Computed values

fluoroperovskite CsCaF<sub>3</sub>
functional: r2SCAN
net spin moment: 0.00 μB per atom

Ag<sub>2</sub>InGaTe<sub>4</sub> in I-4
functional: HSE06
net spin moment: 0.00 μB per atom

InS in P6<sub>3</sub>/mmc
functional: r²SCAN+rVV10
net spin moment: 0.00 μB per atom

GdTeI in Pmmn
functional: r²SCAN+rVV10
net spin moment: 0.00 μB per atom

SrPd<sub>6</sub>Ga<sub>4</sub> in P-6m2
functional: r²SCAN+rVV10
net spin moment: 0.00 μB per atom

NbPd<sub>15</sub>B<sub>8</sub> in Cm
functional: r2SCAN
net spin moment: 0.00 μB per atom

CuAl<sub>8</sub>Si<sub>7</sub>O<sub>28</sub> in P1
functional: r2SCAN
remark: the magnetic order is undecided
net spin moment: 0.07 μB per atom

Ca<sub>7</sub>SbSi<sub>8</sub>Te<sub>8</sub>O<sub>48</sub> in P1
functional: r²SCANh
remark: the magnetic order is undecided
net spin moment: 0.01 μB per atom

ullmannite-type BiIrS
functional: r2SCAN
net spin moment: 0.00 μB per atom

Co<sub>4</sub>Ir<sub>5</sub> in Immm
functional: r2SCAN
net spin moment: 0.00 μB per atom

MgAl<sub>6</sub>O<sub>10</sub> in Cm
functional: r2SCAN
net spin moment: 0.00 μB per atom

Pt<sub>3</sub>Cu<sub>4</sub>Zn in Immm
functional: r2SCAN
net spin moment: 0.00 μB per atom

Sc<sub>2</sub>OsRh in Fm-3m
functional: r²SCAN+rVV10
net spin moment: 0.00 μB per atom

WPd<sub>2</sub> in Immm
functional: r2SCAN
net spin moment: 0.00 μB per atom

Sc<sub>2</sub>Hf<sub>3</sub>N<sub>4</sub> in P-3m1
functional: PBEsol
net spin moment: 0.00 μB per atom

Cu<sub>11</sub>Ag<sub>9</sub> in Cm
functional: r2SCAN
net spin moment: 0.00 μB per atom

La<sub>3</sub>BiSe<sub>6</sub> in Pnnm
functional: r²SCANh
net spin moment: 0.00 μB per atom

NbS in Fm-3m
functional: r2SCAN
net spin moment: 0.00 μB per atom

La4AuCl3 in I4/mmm
functional: r²SCAN+rVV10
net spin moment: 0.00 μB per atom

WC-type ZrS in P-6m2
functional: r2SCAN
net spin moment: 0.00 μB per atom

TiPtAl in P6<sub>3</sub>/mmc
functional: r2SCAN
net spin moment: 0.00 μB per atom

HgZnSe<sub>2</sub> in R3m
functional: r²SCAN+rVV10
net spin moment: 0.00 μB per atom

CrTi2O5 in P-1
functional: r²SCAN+U
net spin moment: 0.00 μB per atom

Lu<sub>12</sub>CoTa<sub>3</sub>O<sub>28</sub> in P1
functional: r2SCAN
remark: the magnetic order is undecided
net spin moment: 0.00 μB per atom